Calculated properties

According to HSE06+D3, SnTe7S16 in R-3m, rhombohedral has a calculated energy gap of 0.87 eV.

According to r2SCAN meta-GGA, ReAs4 in P-1, triclinic has a calculated energy gap of 0.00 eV.

According to HSE06 hybrid DFT, Ca2AlVO5 in Ima2 has a calculated energy gap of 2.67 eV.

According to r2SCAN meta-GGA, TiTa8W2 in C2/m, monoclinic has a calculated energy gap of 0.00 eV.